Formula  Space group  System  Theory  Surface energy σ [J/m2]
Ba$_2$Rh  Fm$\bar{3}$m  (111) slab  r²SCAN+rVV10  0.46
Ca2SmMg4Ge4  Immm  (001) surface  r²SCAN  0.81